L21 Rh₂MnSn; r2SCAN; ε_2 at 3 eV excluding the intraband (Drude) term: 11; ε_2 at 5 eV excluding the intraband (Drude) term: 10
tetragonal Ag1 Al3 Au4 Sr2 [P4̄m2]; r2SCAN; ε_2 at 0.5 eV excluding the intraband (Drude) term: 90; ε_2 at 0.75 eV excluding the intraband (Drude) term: 51; ε_2 at 1 eV excluding the intraband (Drude) term: 34; ε_2 at 1.25 eV excluding the intraband (Drude) term: 26; ε_2 at 1.5 eV excluding the intraband (Drude) term: 28; ε_2 at 2 eV excluding the intraband (Drude) term: 11
orthorhombic Al5 Cu1 La1 Pd1 [Imm2]; r2SCAN; ε_2 at 3 eV excluding the intraband (Drude) term: 16; ε_2 at 5 eV excluding the intraband (Drude) term: 7.4
orthorhombic Au2 In4 Nd1 [Pnma]; r2SCAN; ε_2 at 3 eV excluding the intraband (Drude) term: 17; ε_2 at 5 eV excluding the intraband (Drude) term: 4.5
tetragonal Ag1 F12 In4 [I4/mmm]; r2SCAN; ε_2 at 0.5 eV excluding the intraband (Drude) term: 0.00; ε_2 at 0.75 eV excluding the intraband (Drude) term: 0.16; ε_2 at 1 eV excluding the intraband (Drude) term: 0.42; ε_2 at 1.25 eV excluding the intraband (Drude) term: 0.42; ε_2 at 1.5 eV excluding the intraband (Drude) term: 0.29; ε_2 at 2 eV excluding the intraband (Drude) term: 0.12
tetragonal P3 Pt4 Y2 [I4̄m2]; r2SCAN; ε_2 at 3 eV excluding the intraband (Drude) term: 15; ε_2 at 5 eV excluding the intraband (Drude) term: 9.5
rhombohedral N1 U1 [R3̄m]; r2SCAN; ε_2 at 0.5 eV excluding the intraband (Drude) term: 27; ε_2 at 0.75 eV excluding the intraband (Drude) term: 24; ε_2 at 1 eV excluding the intraband (Drude) term: 25; ε_2 at 1.25 eV excluding the intraband (Drude) term: 20; ε_2 at 1.5 eV excluding the intraband (Drude) term: 17; ε_2 at 2 eV excluding the intraband (Drude) term: 22
monoclinic Ge2 Hf2 Rh1 [C2/m]; r2SCAN; ε_2 at 3 eV excluding the intraband (Drude) term: 13; ε_2 at 5 eV excluding the intraband (Drude) term: 10
Sr3PtAg [Cmmm]; r2SCAN; ε_2 at 0.5 eV excluding the intraband (Drude) term: 51; ε_2 at 0.75 eV excluding the intraband (Drude) term: 43; ε_2 at 1 eV excluding the intraband (Drude) term: 29; ε_2 at 1.25 eV excluding the intraband (Drude) term: 22; ε_2 at 1.5 eV excluding the intraband (Drude) term: 16; ε_2 at 2 eV excluding the intraband (Drude) term: 8.9
hexagonal Bi1 C2 Ga1 Y4 [P6̄m2]; r2SCAN; ε_2 at 3 eV excluding the intraband (Drude) term: 8.1; ε_2 at 5 eV excluding the intraband (Drude) term: 8.0
tetragonal Au4 Bi1 In1 Sn2 [I4/mmm]; r2SCAN; ε_2 at 3 eV excluding the intraband (Drude) term: 5.3; ε_2 at 5 eV excluding the intraband (Drude) term: 3.1
tetragonal Al1 Pd5 Se1 [P4/mmm]; r2SCAN; ε_2 at 0.5 eV excluding the intraband (Drude) term: 51; ε_2 at 0.75 eV excluding the intraband (Drude) term: 35; ε_2 at 1 eV excluding the intraband (Drude) term: 44; ε_2 at 1.25 eV excluding the intraband (Drude) term: 44; ε_2 at 1.5 eV excluding the intraband (Drude) term: 46; ε_2 at 2 eV excluding the intraband (Drude) term: 20